DFT results

| compound | space group | functional | calculated band gap [eV] |
|---|---|---|---|
| PuCe3Ca2N6 | C2/m | HSE06 hybrid DFT | 0.0 |
| WLa2C3 | Cmce | HSE06 hybrid DFT | 0.4 |
| AgSCl5 | Imma | r2SCAN+rVV10 | 1.1 |
| HfI2Cl2 | P2/c | HSE06 hybrid DFT | 3.4 |
| InIr2Mg8 | C2/m | r2SCAN meta-GGA | 0.0 |
| C12H8N2O6S | Pmn21 | HSE06 hybrid DFT | 3.9 |
| K10Se4S | I4/m | HSE06 hybrid DFT | 3.1 |
| SnFe3Mg2 | R-3m | HSE06 hybrid DFT | 0.0 |
| NiMg2Ge | P63/mmc | HSE06 hybrid DFT | 0.0 |
| MnNaBr3 | R-3 | HSE06 hybrid DFT | 4.7 |
| PuBi3K3S8 | R-3m | r2SCAN+rVV10 | 1.0 |
| ZnCuZrSc | F-43m | r2SCAN meta-GGA | 0.0 |
| ScBiNa2S4 | P2/m | HSE06 hybrid DFT | 2.7 |
| OsFeBa2O6 | R-3m | HSE06 hybrid DFT | 2.2 |
| KNaTcBr6 | P-31c | HSE06 hybrid DFT | 2.9 |
| K2CaSe2O6 | R-3m | HSE06 hybrid DFT | 5.8 |
| GaGeAsS | P3m1 | HSE06 hybrid DFT | 1.5 |
| Cs2LiScCl6 | Fm-3m | HSE06 hybrid DFT | 5.4 |
| Ir4MgBa2Ge4 | Cmcm | r2SCAN meta-GGA | 0.0 |
| MnCuTlSe2 | I-4m2 | HSE06 hybrid DFT | 1.9 |
| C8H4N8 | P21 | r2SCAN+rVV10 | 3.1 |
| In2BePo4 | I-4 | HSE06 hybrid DFT | 0.9 |
| Ac3LaN4 | Cmmm | HSE06 hybrid DFT | 0.5 |
| Sr2CuHfSe5 | Cmc21 | HSE06 hybrid DFT | 0.0 |